* H_i near Al2O3/In-terminated InAs(001), 4.5 Å into the amorphous Al2O3 from interface 2, the lower cation-terminated (001) face of InAs against Al2O3, bonded to 1 O at charge +1, bonded to 2 Al at charge -1: r²SCAN (remark: one site in one model; one charge is only metastable; includes a wider rearrangement of the stack; not converged with the cell's size; its depth differs with its charge; the same calculation in HSE06 missed its lab check) transition level above valence band of InAs (+1/-1) 1.58 eV
* amorphous In2O3, In atom (bonded to 6 O; 2.74 Å from the defect) at interstitial H (charge -1; as a hydroxyl; nearest metals In at 2.6 Å, In at 2.7 Å, In at 2.7 Å, In at 2.9 Å and In at 2.9 Å): r²SCAN (remark: not checked against measurements; a learned potential made the glass; metals trap two of the electrons, and in HSE06 such forms are almost never as stable as charge +1; includes a lasting rearrangement of the glass; without the cell's charged background, about 0.2 eV higher per unit of positive charge; with the core hole its sign may differ) initial-state In 1s binding-energy shift (relative to its element's mean in the defect-free film) -0.18 eV, initial-state In 1s binding-energy shift (relative to the same atom without the defect) -0.15 eV
* amorphous In-Ga-Zn oxide (In:Ga:Zn = 1:1:2), Zn atom (bonded to 4 O at 1.91 to 2.27 Å), defect-free, quenched sample 7: r²SCAN with semicore states (remark: such values missed their lab check; a learned potential made the glass) quadrupole coupling C_Q of ⁶⁷Zn -29.3 MHz
* Si0.5Ge0.5(100)-(2×1), with one H on each dimer atom, then modified (added HF: 3.3 per nm²), recoil ejection of SiHF from the surface, kick along the outward normal to the group SiHF as a whole, which has 2 Si-Ge bonds to the surface and whose Si lies 3.13 Å below the highest atom, 1.22 nm² cell at 0 K: r²SCAN molecular dynamics (remark: not checked against measurements; the threshold for a recoil of one of its atoms alone could be quite different) threshold recoil energy 5.34 eV, ratio of the threshold recoil energy to the frozen-atom removal energy 1.28
* OH/H-terminated AlN(10-10) (one OH on each top-layer Al, one H on each top-layer N), surface O atom (bonded to H and Al, and to Al of the adsorbate; donating an H bond to O; level with the adsorbate-free surface's top heavy atom) beside intact adsorbed AlMe3, coverage 1.08 × 10¹⁴ cm⁻²: r²SCAN on r²SCAN+rVV10 geometries (remark: the surface is metastable, as it has a lower form) Bader charge of O (ground state) -1.58 e, Bader charge of O (with the core hole, counting its charge) -0.94 e
* H substituting for one Rh atom at a depth of 4.3 Å in Al/Rh-terminated RhAl(110), H at the vacancy edge, cost of creating the vacancy included: r²SCAN+rVV10 on rescaled rev-vdW-DF2 geometries (remark: the same calculation in rev-vdW-DF2 missed its lab check on pure metals) substitution energy (H taken from gaseous ½ H2, Rh returned to solid Rh) 2.89 eV
* hafnium zirconate (HfZrO4) in P-1, triclinic, Cr at an interstitial site (Cr_{i}), chemically ordered alloy, growth conditions giving the lowest formation energy, Δμ(Cr) = 0 eV with respect to elemental Cr: r²SCAN with HSE06 band edges (remark: a lower state may be missing; not checked against measurements) formation energy with Fermi level at valence band top (charge +2) -4.39 eV, formation energy with Fermi level at valence band top (charge +1) -0.91 eV, formation energy with Fermi level at valence band top (charge 0) 3.90 eV, formation energy with Fermi level at valence band top (charge -1) 8.80 eV, formation energy with Fermi level at valence band top (charge -2) 14.15 eV, formation energy with Fermi level at valence band top (charge -3) 19.42 eV
* β-Si3N4(10-10) termination carrying 4.5 NH2 + 4.5 NH per nm², Cl atom (bonded to Al; accepting 2 H bonds from N) of intact adsorbed AlMe2Cl, coverage 0.76 × 10¹⁴ cm⁻²: HSE06 ΔSCF on r²SCAN+rVV10 geometries (remark: not checked against measurements) core-level Cl 2p3/2 binding-energy shift (relative to Cl bonded to Al in gaseous AlMe2Cl) -2.18 eV
* one lead atom adsorbed on a 1T-phase HfS2 monolayer: r²SCAN+rVV10 (remark: this method missed its lab check on barriers; the search for paths was incomplete; may depend on the cell and k-mesh) hopping diffusion barrier in the easiest direction 0.347 eV
* dissociation of Ru(acac)3* into Ru(acac)2* and acac* on Ru(0001) with 13.2 preadsorbed Al atoms per nm², 1.59 nm² cell, acac: acetylacetonate: harmonic transition-state theory on RPBE//rev-vdW-DF2 (remark: the surface itself rearranges; the search may have missed a lower arrangement of the layer; DFT didn't follow the whole path; may be too fast, as any rise to the separated fragments isn't counted) log10 of the reaction probability per collision from the gas (300 °C) -22.1
* one Se atom on free-standing graphene with a single C vacancy whose 3 rim atoms are replaced by N, where it lands: r²SCAN+rVV10 distance from the sheet's mid-plane 1.79 Å, Bader charge of Se 0.41 e, magnetic moment in the PAW sphere of Se 0.38 μB, shortest distance from the guest Se to the sheet's N 1.87 Å, largest displacement of an atom of the sheet 0.75 Å, net spin moment 1 μB
* SiF4 adsorbate on bixbyite Y2O3(111) bearing 3.1 bridging F per nm² from fluorination, molecular adsorption, coverage 0.52 nm⁻²: rev-vdW-DF2//r²SCAN+rVV10 (remark: not checked against measurements) adsorption energy (negative if bound) -1.80 eV
* H interstitial near the Si2N2O–Si(001) interface, 0.1 Å from interface 2 in a-Si2N2O, bonded to 1 N for q = +1 and to 1 Si for q = -1: HSE06 (remark: one site in one model) net spin moment (charge state 0) 1 μB, length of the H atom's shortest bond, to Si (charge state 0) 1.468 Å, intrinsic atomic orbital (IAO) charge of the H atom (charge state 0) -0.14 e, largest Hirshfeld spin of one atom, on Si (charge state 0) 0.37 μB
* wurtzite GaN with In on 8.33% of the cation sites, (0001) film at -2% biaxial strain, one quasi-random Ga44In4N48 cell, uniform polarization reversal through the layered hexagonal structure: r²SCAN+rVV10 mean travel of the anions relative to the cations 1.355 Å, effective charge of an anion over its travel -2.91 e
* initially bare Rh(100), after adsorbing 7.0 N per nm², 1.15 nm² cell: r²SCAN+rVV10 (remark: its electronic state is in doubt; r2SCAN+rVV10's magnetism here may be an artefact) mean Bader charge (added N bonded to 4 Rh) -0.86 e, mean N-Rh bond length (added N bonded to 4 Rh) 2.008 Å
* a-InGaZnO4 at a low density of 5.53 g/cm³, In atom (bonded to 5 O; 3.33 Å from the defect) at interstitial H (charge +1; as a hydroxyl; nearest metals In at 2.7 Å, In at 2.8 Å, In at 3.0 Å, Ga at 3.2 Å and Ga at 3.3 Å): r²SCAN (remark: not checked against measurements; a learned potential made the glass; includes a lasting rearrangement of the glass; without the cell's charged background, about 0.2 eV higher per unit of positive charge; with the core hole its sign may differ) initial-state In 1s binding-energy shift (relative to its element's mean in the defect-free film) -0.05 eV, initial-state In 1s binding-energy shift (relative to the same atom without the defect) -0.01 eV